Computed values

- Mg2GaTe2I3 (space group P3m1): r²SCAN+rVV10 formation enthalpy -0.9 eV atom⁻¹
- Ta2N3 (space group Cmcm): r2SCAN formation enthalpy -1.2 eV atom⁻¹
- potassium hexafluoroarsenate (KAsF6) (space group R3m): r²SCAN+rVV10 formation enthalpy -2.6 eV atom⁻¹
- ClTe4ThY (space group I4mm): r²SCAN+rVV10 formation enthalpy -1.4 eV atom⁻¹
- sodium hydrogen selenide (NaHSe) (space group R3m): PBE formation enthalpy -0.6 eV atom⁻¹ [experiment: NaHSe (II, R-3m): formation enthalpy -116.3 kJ/mol]
- potassium iodate (KIO3) (space group P1): r2SCAN formation enthalpy -1.0 eV atom⁻¹ [experiment: KIO3 (monoclinic): formation enthalpy -1.054 eV/atom (298 K)]
- H6Mg2Pd (space group Fm-3m): r2SCAN formation enthalpy 0.0 eV atom⁻¹
- CaNaP (space group P4/nmm): PBEsol formation enthalpy -0.8 eV atom⁻¹